Computed values

Compound; Symmetry; Case; Functional; Ionisation energy [eV]
cesium europium bromide(010) surface; Pnma; terminated by Br over Eu, from the bulk band edges; r2SCAN+rVV10; 2.99
rutile cobalt fluoride(100) surface; -; terminated by F over Co, from the bulk band edges; r2SCAN+U; 7.69
MgCdTe2; Amm2; (010) surface, ending in half a plane of CdTe over MgTe, from the bulk band edges; r2SCAN+rVV10; 5.16
orthorhombic scandium molybdate(100) surface; -; terminated by O over O and MoO, from the bulk band edges; r2SCAN; 8.57
BiSbS3(001) surface; Pnma; terminated by S over Sb, from the bulk band edges; r2SCAN+rVV10; 5.81
Y2CoF8; C2/m; (111) surface, ending in 2 F over F, from the bulk band edges; HSE06; 7.48
Ga2SbP; I-42d; (001) surface, ending in half a plane of Ga over SbP, from the bulk band edges; r2SCAN; 4.66
Cs3Nb2Br9(10-11) surface; P63/mmc; terminated by Br over Cs, from the bulk band edges; r2SCAN+rVV10; 4.44
spinel zinc gallate(110) surface; Fd-3m; terminated by half a layer of O over half a layer of Ga, half a layer of O and ZnGaO2, from the bulk band edges; r2SCAN; 7.74
Ca2NI; P63/mmc; (0001) surface, ending in half a plane of I over Ca, from the bulk band edges; r2SCAN; 5.82
La3MoN5(112) surface; I4/mcm; terminated by half a layer of La4N2 over 2 N, from the bulk band edges; HSE06; 2.49
MgB9N; R-3m; (01-12) surface, ending in Mg (out of MgN) over N (out of MgN) and B, from the bulk band edges; r2SCAN; 4.87
NiMn4O8(31-2) surface; C2/m; terminated by O over O and Mn, from the bulk band edges; r2SCAN+U; 6.35
double perovskite Ca2InOsO6(010) surface; -; terminated by O over O, from the bulk band edges; r2SCAN; 5.27
CaP4O11(10-1) surface; P21/c; terminated by half a layer of O over half a layer of O and PO, from the bulk band edges; HSE06; 9.82
wurtzite boron arsenide(11-20) surface; -; terminated by BAs over BAs, from the bulk band edges; HSE06; 4.91